formula & symmetry & system & theory & remark & result \\
\hline
PtCu4 & - & film with its surfaces parallel to the (001) planes, about 13 Å thick ({110} on the underlying cubic axes), with Au for the outermost Cu & GGA-PBEsol & - & average DOS within approximately ±0.2 eV of the Fermi level 0.436 states/eV per atom \\
Mo3SSe3Te2 & - & neutral Va_Se defect (site 2 of 3) in a sheet, 27-atom cell, from the pure elements & MACE-MPA-0 (machine-learned potential) & - & energy of formation 2.66 eV \\
cubic CdF2 & - & (111) surface, 15.6 Å film & r²SCAN & - & average nearest-neighbor distance ⟨dNN⟩ 2.341 Å; minimum interatomic distance 2.340 Å \\
Ni5Pt3GeSi7 & Pm & - & GGA-PBE & - & ρ 8.726 g/cm3; average nearest-neighbor distance ⟨dNN⟩ 2.349 Å; lattice constant a 5.358 Å; lattice parameter b 3.477 Å; length of lattice vector c 11.73 Å; lattice angle β of the conventional cell 90.07 deg \\
hexagonal LuS & P6_3/mmc & (10-10) surface, 9.4 Å film & r²SCAN & - & WF 3.76 eV \\
Sn2CGe & Pmn21 & (100) surface, 7.8 Å film & CHGNet 0.3.0 (machine-learned potential) & - & surface energy σ 0.54 J m-2 \\
rhombohedral ordered In0.6Al0.4P & R3m & (11-20) surface, 8.2 Å film & GGA-PBE & - & electron affinity χ 3.99 eV \\
trigonal ordered AlP0.5Sb0.5 & P3m1 & (11-20) surface, 6.1 Å film & DFT-LDA & doubtful: it includes the strain energy of another functional's geometry & surface energy σ 0.72 J m-2 \\